With DFT-r2SCAN, we obtain for TaSiC2 (space group P63mc) (remark: without LO-TO splitting) an ω_max(Γ) of 722 cm⁻¹. Calculations on In3Ga (space group Cmmm) (at 4 GPa) with PET-OMat-S (machine-learned potential) (remark: without LO-TO splitting) yield an ω_max(Γ) of 141 cm⁻¹. Calculations on ordered In0.5Al0.5Sb (space group R3m) (shear strain of +6.75% between the [1-100] and [0001] directions) with DFT-PBE (remark: without LO-TO splitting) yield an ω_max(Γ) of 297 cm⁻¹. With DFT-r2SCAN, we obtain for Mo2W (space group Fmmm) (remark: without LO-TO splitting) an ω_max(Γ) of 240 cm⁻¹.